DFT results

Task: estimate the DFT (PBEsol) result for Cr on Sc's site in Al3Sc [Pm-3m] (remark: not checked against measurements).
Answer: formation energy relative to the most stable Cr site in the extreme Al-rich limit, where a native defect has zero formation energy 0.00 eV, formation energy relative to the most stable Cr site in the extreme Sc-rich limit, where a native defect has zero formation energy 1.85 eV and defect formation energy relative to the lowest-energy Cr site, with chemical potentials halfway between their extremes 0.16 eV